Calculations on a Ga vacancy near the interface of pseudomorphic Al0.25Ga0.75N on GaN(0001) (4.2 Å into the GaN from interface 2, the N face, (000-1), of GaN against Al0.25Ga0.75N, at a site bonded to 4 N, Fermi level at the VBM of GaN, against α-Ga) with DFT-r2SCAN (remark: one site in one model; a broken-symmetry spin state; not checked against measurements) yield an E_form(q = +1) of 7.39 eV. With r2SCAN on HSE06 geometries, we obtain for a Mg-for-Zr substitution neighboring a N-for-O substitution in monoclinic ZrO2 (charge +2, spin 1/2, on the O site with 3 Zr at a mean 2.09 Å, about C1 symmetry, nucleus: O with 1 N at 1.36 Å and 2 Zr at 2.17 to 2.28 Å, 1.36 Å from the atom with the most spin) (remark: in a test radical the isotropic part was over 25% off the all-electron value) a Fermi contact hyperfine coupling a_iso of ¹⁷O of -18.0 MHz and a ¹⁷O anisotropic HFCC A_aniso (A∥ = A_iso + 2A_aniso) of -23.0 MHz. With RPBE on rescaled PBEsol geometries, we obtain for an unsupported Ø 0.99 nm nanowire with [110] axial orientation, made of Ni [Fm-3m, #225] (18 atoms per unit cell) a density of states at the Fermi level of 1.89 states/(eV atom). With ωB97M-V//ωB97X-D3(BJ), we obtain for gaseous Fe(acac)3 (name: tris(acetylacetonato)iron) (remark: not checked against measurements; spin-contaminated) a first vertical ionization energy of 8.09 eV. With LAK on r2SCAN geometries, we obtain for a Zn atom (bonded to 5 O at 1.93 to 2.24 Å) in amorphous In-Zn oxide (In:Zn = 1:2) (defect-free, quenched sample 7) (remark: such values missed their lab check; a learned potential made the glass) a nuclear quadrupole coupling constant C_Q of ⁶⁷Zn of -29.1 MHz. With harmonic transition-state theory on rev-vdW-DF2, we obtain for (CH3)2NNH2* dissociation to CH3N(CH2)NH2* and H* on the Ir(111) surface with 1.9 preadsorbed EtCp ligands per nm² (periodic surface cell of 1.61 square nanometres) (remark: this method missed its lab check on clean surfaces' barriers; any barrier to entering the layer is left out; may be too fast, as any rise to the separated fragments isn't counted) a common logarithm of the reaction probability per surface collision from the gas phase at 300 °C, layer blocking not included of -0.2. Calculations on interstitial H in non-crystalline In-Si oxide of metal ratio In:Si = 5:1 (N = 155 atoms, sample 1) with DD-PBE0 (remark: a learned potential made the glass; the activation energy is too high, to judge by measurements on In-Ga-Zn oxides) yield an effective long-range hopping barrier with the deepest site as energy zero, charge +1 of 1.20 eV. With r2SCAN on r2SCAN+rVV10 geometries, we obtain for an N atom (bonded to 2 C and Zr, and to Si of the surface; one of 3 alike) of intact adsorbed Zr(NMe2)4 on bare (0001)-oriented β-Si3N4 surface (coverage 0.67 × 10¹⁴ cm⁻²) (remark: the surface is metastable, as it has a lower form; partly dissociated, with a bond stretched by over 18%) a ground-state q_Bader(N) of -1.51 e, a Bader atomic charge q(N) in the core-hole final state, hole charge counted of -1.32 e and a Bader electrons gained by the adsorbate upon core-hole creation (overestimates the charge transfer) of 0.22. Calculations on vacancy-mediated Zr diffusion in Ti3SiC2 [P63/mmc, #194] (substitutional on the Si site, paired with V_Si) with DFT-r2SCAN yield a Bader atomic charge of zirconium in the transition-state configuration of 0.15 e, a μ(Zr) at the transition state of 0 μB, a relaxation volume ΔV_rel at the transition state of 8.4 Å³, a d_min(Zr-Ti) at the TS of 2.52 Å, a d_min(Zr-Si) at the TS of 2.65 Å and a d_min(Zr-C) at the TS of 3.26 Å. Calculations on an interstitial K atom in GaAlSb2 [P-4m2, #115] (ordered alloy, chemical potentials referenced to the elemental phases) with r2SCAN+rVV10 with HSE06 band edges (remark: a lower state may be missing; not checked against measurements) yield a midgap formation energy of 1.10 eV and a stable charge state q at midgap E_F of 1 e. Calculations on the etch step (*O)ZrF3 + H2O(g) → *OH + ZrF3(OH)(g) (H2O breaking the last Zr-O back bond; once the site has reacted with 2 HF; Zr in place of the reacting Si atom; the site also has a dative bond to *OH) on low-cristobalite SiO2(101) carrying 4.9 single silanol (≡Si–OH) sites per nm² (lateral cell size: 1.63 nm²) with HSE06-D3(BJ)//r2SCAN+rVV10 yield a calculated electronic band gap of the thin slab prior to the step, with surface states included of 7.63 eV, a position of the slab's highest filled level prior to reaction, with the vacuum level set to zero of -9.45 eV, an energy of the lowest unoccupied state of the initial slab, referenced to vacuum of -1.82 eV, a calculated E_LUMO − E_HOMO of the reacted thin slab (surface states counted, any gas product removed) of 7.46 eV, a highest occupied energy level of the slab relative to vacuum after the reaction step and removal of any gaseous product of -8.80 eV and a vacuum-referenced energy of the slab's lowest unoccupied state after reaction and desorption of any volatile product of -1.34 eV. With HSE06-D3(BJ)//r2SCAN+rVV10, we obtain for the reaction Br* + H* → HBr(g) (recombinative desorption) at the two atoms of one dimer (Ge-Br and Sn-H) on otherwise Cl-passivated Ge(001)-2×1 surface (2.56 nm² simulation cell) (remark: not checked against measurements) an overall reaction energy, products separated of 1.72 eV, an energy change of reaction up to the adsorbed products of 1.07 eV and an E_des of the gaseous product of 0.65 eV.